(0001) surface of α-quartz SiO2 with 9.7 geminal silanols per nm², after 6.3 OH/nm² have been substituted by F, one impact of a neutral 50 eV Ar atom, incident along the normal, on a line that passes 0.42 Å from F at the top and 1.70 Å from H 0.1 Å below the top, slab at 0 K; r²SCAN molecular dynamics (remark: the total energy wasn't well conserved; one trajectory, not a mean); kinetic energy of the atoms that stay (at the run's end, after 471 fs): 8.77 eV; gain in potential energy (at the run's end, after 471 fs): 11.16 eV; energy carried off by the damping that stands for the surrounding solid (at the run's end, after 471 fs): 30.40 eV
clean Si0.5Ge0.5(100)-p(2×2) surface with buckled dimers, one impact of a neutral 35 eV Ar atom, incident along the normal, aimed at a point 0.1 Å from the middle of the widest gap between the top atoms, on a line that passes 0.51 Å from Ge 2.9 Å below the top and 1.52 Å from Ge 4.3 Å below the top, slab at 0 K; r²SCAN molecular dynamics (remark: one trajectory, not a mean); kinetic energy of the atoms that stay (at the run's end, after 478 fs): 5.63 eV; gain in potential energy (at the run's end, after 478 fs): 10.35 eV; energy carried off by the damping that stands for the surrounding solid (at the run's end, after 478 fs): 10.91 eV
initially bare Si(100), with buckled dimers (p(2×2)), after adding 10.2 Cl per nm², one impact of a neutral 25 eV H atom, incident along the normal, aimed at a point 0.1 Å from the highest Si atom, on a line that passes 1.85 Å from Cl 1.0 Å above the top and 0.10 Å from Si at the top, slab at 0 K; r²SCAN molecular dynamics (remark: the pseudopotentials make the closest collision's repulsion too low; one trajectory, not a mean); kinetic energy of the atoms that stay (at the run's end, after 77 fs): 1.27 eV; gain in potential energy (at the run's end, after 77 fs): 1.66 eV; energy carried off by the damping that stands for the surrounding solid (at the run's end, after 77 fs): 0.00 eV
monoclinic HfO2(-111) after fluorination to a coverage of 18.3 F/nm², one impact of a neutral 25 eV Ne atom, incident along the normal, on a line that passes 1.14 Å from F 1.0 Å above the top and 1.30 Å from Hf 0.5 Å below the top, slab at 0 K; r²SCAN molecular dynamics (remark: one trajectory, not a mean); kinetic energy of the atoms that stay (at the run's end, after 242 fs): 9.71 eV; gain in potential energy (at the run's end, after 242 fs): 11.26 eV; energy carried off by the damping that stands for the surrounding solid (at the run's end, after 242 fs): 4.35 eV